LDA on r2SCAN+rVV10 geometries gives a free-standing (100) film of 8 cation layers cut from polar orthorhombic (Pmn21) HfO2 (indexed on a 3.4 × 5.1 × 3.8 Å cell, with 3 H2O taken up on each face per 39 Å² cell) (remark: not checked against measurements) an energy with respect to the bulk monoclinic (P21/c) phase and isolated H₂O at 0 K of -11.2 meV per cation and a ΔE_bulk of the parent phase relative to the m-phase (P21/c) of 101.0 meV per cation.